Compound  Space group  Theory  me* [m_0]
SrCaTiO4  #107  DFT-r2SCAN  0.67